Simulation summary

We ran harmonic transition-state theory on r²SCAN+rVV10//rev-vdW-DF2 on the reaction RuO(cymene)* → RuO* + cymene* on Ru(10-15) (cymene: p-cymene) (remark: the same calculation in rev-vdW-DF2 missed its lab check on barriers; a bond is so stretched that an adsorbate may be little more than its pieces) and found that its log10 k$_{f}$(400 °C) in s⁻¹ is 10.8.

When the reaction Si(CH3)3(OCH(CH2N(CH3)2)(CH3))* → dmap* + Si(CH3)3* on Ni(111) (dmap: 1-dimethylamino-2-propoxide) is calculated with harmonic transition-state theory on RPBE//rev-vdW-DF2, the log10 of the site-normalized backward rate constant in s⁻¹ at unit coverages, 300 °C is -4.4 and the reactive sticking coefficient at 300 °C (log10) is -31.2.

We ran optB88-vdW//rev-vdW-DF2 on the reaction Rh(CH2CHCHCH2)* + O* → Rh* + CH2CHCH(CH2)O* on Rh(100) (remark: this method puts whole depositions too far uphill) and found that its energy change of the surface reaction, each species adsorbed on its own is 0.62 eV.

When the etch step (*Ge)SiH2Cl + HF(g) + H2O(g) → *GeH + H2O(g) + SiH2ClF(g) (HF breaking the last Si-Ge back bond, with H2O as the proton's relay) on slab of Ge(111) whose top-layer atoms are each capped with one H (1.25 nm² surface cell) is calculated with RPBE//r²SCAN+rVV10 (remark: r2SCAN+rVV10 missed its lab check on barriers), the E$_{act}$ (adsorbed reactants → TS) is 0.98 eV, the transition-state energy minus the sum of the isolated reactant energies is 0.71 eV and the energy barrier for the back reaction from the adsorbed product complex is 1.62 eV.

We ran r²SCAN+rVV10 on rev-vdW-DF2 geometries on an ordered monolayer of the phosphonic acid C11H25O3P (R-PO(OH)2 → RPO3H* + H*, R = undecyl, H* on a surface anion) on clean rutile TiO$_{2}$ (110) surface (surface density 3.49 molecules per nm², 2 in each cell) (remark: this kind of calculation missed its lab check; sensitive to the slab's thickness; such changes were mostly too negative; protons moved, so the layer isn't quite the equation's product) and found that its change in work function after coating, taken as the vacuum-level step with band bending neglected is -1.43 eV.

When the Li$_{i}$–Mg$_{Si}$ center in low quartz (SiO$_{2}$) (charge 0, spin 1/2, about C1 symmetry, nucleus: O with 1 Si at 1.67 Å and 1 Mg at 1.99 Å, with the most spin) is calculated with PBEsol on HSE06 geometries, the ¹⁷O isotropic hyperfine coupling constant is -17.3 MHz, the electron–nuclear dipolar coupling constant T for ¹⁷O (A∥ = A$_{iso}$ + 2T) is -86.5 MHz, the C$_{Q}$(¹⁷O) is -8.89 MHz and the ∫(ρ↑ − ρ↓) dV over the atom's Voronoi cell is 0.593 electrons.

When the Zr$_{Al}$–Zr$_{Al}$ center in α-Al$_{2}$O$_{3}$ (R-3c) (q = 0) is calculated with r2SCAN meta-GGA (remark: such values missed their lab check; the ground state's spin is unsure), the initial-state O 1s core-level binding-energy shift relative to the perfect crystal, averaged over 3 atoms 1.7 Å from the defect center is -0.05 eV, the initial-state O 1s core-level binding-energy shift relative to the perfect crystal, averaged over 6 atoms 2.9 Å from the defect center is -0.09 eV and the initial-state O 1s core-level binding-energy shift relative to the perfect crystal, averaged over 2 atoms 4.6 Å from the defect center is 0.08 eV.

We ran B3LYP-D4/C-PCM on the transition state in the aqueous oxidation of the Ge-Si bond of GeH3-SiH3 (a cluster model of SiGe) by ClO⁻ (3 further explicit waters, etchant at 1 mol/L, one-step oxidation; at this point: Ge-O forms, Si-O forms, Ge-Si breaks and O-Cl breaks) and found that its length of the Ge–Si bond to the leaving group is 2.483 Å, its imag. freq. (abs. value) is 347 cm^-1, its Ge···O distance for the bond being formed is 2.732 Å and its angle between the forming bond and the leaving-group bond is 41 degrees.

We ran optB88-vdW//rev-vdW-DF2 on dissociation of adsorbed cyclo[C(CH$_{2}$CH$_{3}$)(SiCl)CHCHCHCH] into cyclo[C(CH$_{2}$CH$_{3}$)(Si)CHCHCHCH]* and Cl* on Co/Si-terminated CoSi$_{2}$(110) (remark: the same calculation in rev-vdW-DF2 missed its lab check) and found that its activation energy from the adsorbed reactant is 0.65 eV.

When the reaction Cu(Me-amd)* → Cu(CH3NC(CH3)NCH2)* + H* on Al-terminated θ-CuAl2(001) precovered with 15.7 Al per nm² (1.46 nm² cell, Me-amd: N,N'-dimethylacetamidinate) is calculated with rev-vdW-DF2 (remark: this method missed its lab check on clean surfaces' barriers; the surface itself rearranges; the clean surface was searched harder than the layer; no saddle was found on the path; the clean surface's value is doubtful), the gas-referenced peak energy of the proposed pathway relative to that on the bare surface is 0.46 eV.

When the scission by HF(aq) with H$_{3}$PO$_{4}$(aq) of the Si–N bond in the Si(NHSiH$_{3}$)(NH$_{2}$)$_{2}$-NHSiH$_{3}$ cluster model of SiN_x (microsolvated by 3 additional H2O, c(preassociated etchant) = 1 mol/L, associative path) is calculated with ωB97M-V/C-PCM//B3LYP-D4 (remark: this method missed its lab check; the change with temperature is unreliable; probably overstates the barrier, as another protonated group would leave first; ωB97M-V's Si-N barriers are far below those from measured etch rates), the base-10 logarithm of the per-bond Eyring rate in s⁻¹ at 80 °C and a pre-associated etchant concentration of 1 mol L⁻¹ is 7.1 and the base-10 logarithm of the per-bond Eyring rate in s⁻¹ at 160 °C and a pre-associated etchant concentration of 1 mol L⁻¹ is 6.3.

When an O atom (bonded to 3 Ga; to 4 Ga without the defect; 2.35 Å from the defect) at interstitial H (charge -1; as H on metal; nearest metals Ga at 1.5 Å, Ga at 2.2 Å, Ga at 2.7 Å, Ga at 2.8 Å and Ga at 2.9 Å) in non-crystalline Ga$_{2}$O$_{3}$ is calculated with r2SCAN meta-GGA (remark: not checked against measurements; a learned potential made the glass; usually not the lowest form at this charge; without the cell's charged background, about 0.2 eV higher per unit of positive charge; with the core hole its sign may differ), the initial-state O 1s core-level shift (CLS) from the mean O binding energy in the defect-free film is 0.45 eV and the O 1s BE shift (initial state only, same atom, defective minus pristine) is -0.03 eV.

When S$_{i}$ diffusion in MgO (path: the lowest for long-range travel, charge 0) is calculated with HSE06 hybrid DFT (remark: a rival form or path lies close; not checked against measurements), the activation volume for migration (positive when the barrier increases with pressure) is -0.2 Å³, the dE_m/dε for in-plane biaxial strain, (001) plane (ε > 0 in tension, min. over orientations) is -153 meV/%, the biaxial strain sensitivity of the activation energy for migration, (001) plane, tension positive, signed maximum over orientations is 81 meV/%, the lowest (signed) strain coefficient of the migration energy among orientations, under uniaxial tension along [110] is -157 meV/% and the highest change in migration barrier per unit tensile strain over all orientations, uniaxial stress along [110] is 39 meV/%.

We ran rev-vdW-DF2 on Ni(CH2CHCH2)Cp adsorbed on Si-terminated NiSi2(111) precovered with 5.2 H per nm² (surface cell area 1.15 nm²) (remark: this method missed its lab check on clean surfaces) and found that its formation energy from gas-phase (allyl)(cyclopentadienyl)nickel is -1.55 eV and its change in adsorption energy relative to the clean surface (positive = weaker binding) is 0.17 eV.

When SiBr4 adsorbed on bare monoclinic ZrO2(-111) (coverage 0.75 per nm², reacted: split into SiBr3 (on O and Zr) and Br (on Zr), 1 Br-Si bond opened) is calculated with RPBE-D3//r²SCAN+rVV10 (remark: not checked against measurements; other products may be lower), the adsorption energy with surface reaction, referenced to the gas-phase molecule (exothermic negative) is -2.48 eV.

When an Al atom (in CH3AlCl; bonded to C and Cl, and to 3 O of the surface) of the adsorbed product of the step O-H* + AlMe2Cl → O-AlMeCl* + CH4 on hydroxyl-covered monoclinic HfO$_{2}$(001) with a bridging OH density of 7.6 × 10¹⁴ cm⁻² (surface coverage 0.95 nm⁻²) is calculated with PBEsol ΔSCF on r²SCAN+rVV10 geometries (remark: not checked against measurements; the product may have lower forms), the ΔE$_{B}$(Al 2p3/2) relative to gaseous Me2AlCl (reference Al bound to 2 C and Cl) is -1.95 eV.

When vacancies created by randomly removing Al atoms in Ti$_{3}$Al (P6$_{3}$/mmc) (c = 6.2/100 per lattice site, or 25% relative to Al sites only) is calculated with DFT (PBEsol) (remark: the lattice partly rebuilt itself on relaxing; a cell changed shape, which a film might not allow; not fully relaxed), the electronic density of states at the Fermi energy, N(E$_{F}$) is 1.2 states/(eV atom).

When a surface Al atom (bonded to 9 Al, and to Co of the adsorbate; 0.2 Å above the adsorbate-free surface's top heavy atom; one of 3 alike) beside the adsorbed product of the step CoCp(CO)2 → Co(C5H5)(CO)* + CO* on bare (111)-oriented aluminum surface (surface coverage 0.91 nm⁻²) is calculated with r²SCAN+rVV10 (remark: the product may have lower forms), the shortest Al–Al bond length is 2.79 Å, the length of the longest aluminum–aluminum bond is 2.99 Å and the bond length between surface Al and adsorbate Co is 2.53 Å.

When the O$_{i}$–Be$_{Si}$ center in 4H-SiC (4H polytype, charge 0, Cs symmetry, local vibrational mode: the highest of 2, shared by the defect's Be and O) is calculated with r2SCAN meta-GGA, the harmonic frequency ω is 1100 cm^-1, the harmonic frequency calculated in the 96-atom host supercell with one k-point is 1102 cm^-1, the harmonic frequency ω with the defect oxygen atom labeled as ¹⁸O instead of ¹⁶O is 1081 cm^-1 and the harmonic LVM frequency ω with ¹³C instead of ¹²C at one C neighbor 1.71 Å from the defect Be atom is 1099 cm^-1.

When three-coordinated Si defect (2 × Si, 1 × O neighbors) near the interface of Si(001) with HfO$_{2}$ (0.4 Å into the Si from interface 1, the upper (001) face of Si against HfO2, total charge 0, reaction: Si• + NH3 → Si-NH2 + H) is calculated with RPBE (remark: one path at one site in one model; the bonds that change differ from those named; the released atom ends up bonded, not free; the products have a lower arrangement; not checked against measurements), the reverse reaction barrier is 0.35 eV.

We ran HSE06 on r²SCAN geometries on an O atom (bonded to 3 In and 1 Ga; 3.64 Å from the defect) at interstitial H (charge -1; as a hydroxyl; nearest metals In at 2.5 Å, In at 2.7 Å, In at 2.7 Å, In at 2.7 Å and In at 2.8 Å) in amorphous In-Ga-O with In:Ga = 2:1 (remark: such values missed their lab check; a learned potential made the glass; metals trap two of the electrons, and in HSE06 such forms are almost never as stable as charge +1; includes a lasting rearrangement of the glass; the sign means little, as η is near 1) and found that its ¹⁷O quadrupolar coupling constant C_Q is -2.89 MHz.

We ran r2SCAN meta-GGA on In$_{2}$O$_{3}$ (Ia-3) (bixbyite structure, shear on (011) along [11-1], other stress components relaxed) and found that its stored elastic energy under 1.4% shear deformation is 0.5 meV atom⁻¹, its stored elastic energy under 3.5% shear deformation is 3.2 meV atom⁻¹, its stored elastic energy under 7% shear deformation is 12.8 meV atom⁻¹, its stored elastic energy under 10.5% shear deformation is 28.5 meV atom⁻¹, its stored elastic energy under 14% shear deformation is 50.1 meV atom⁻¹ and its stored elastic energy under 17.5% shear deformation is 77.3 meV atom⁻¹.

We ran rev-vdW-DF2 on the formation of Mo(NH$_{3}$)(CO)$_{5}$* and CO* from Mo(NH$_{3}$)(CO)$_{6}$* on the Mo/N-terminated (001) facet of β-phase Mo$_{2}$N (remark: this method puts whole depositions too far uphill) and found that its energy change of the surface reaction, each species adsorbed on its own is -2.57 eV.

We ran r²SCAN on r²SCAN+rVV10 geometries on an O atom (in C4H13N2OZr; bonded to H and Zr; accepting an H bond from O) of the adsorbed product of the step O-Zr(NMe2)3* + H2O → O-Zr(NMe2)2(OH)* + HNMe2 (earlier: Zr(NMe2)4 binds at O-H and loses NMe2 as HNMe2) on hydroxylated hexagonal La$_{2}$O$_{3}$(0001) with a surface OH concentration of 10.0 × 10¹⁴ cm⁻² (surface coverage 0.83 nm⁻²) (remark: one of several forms of this termination; the surface is metastable, as it has a lower form; the product may have lower forms; a little less sure, as it converged slowly) and found that its Bader atomic charge q(O) in the core-hole final state, hole charge counted is -0.81 e and its Bader electrons gained by the adsorbate upon core-hole creation (overestimates the charge transfer) is 0.19.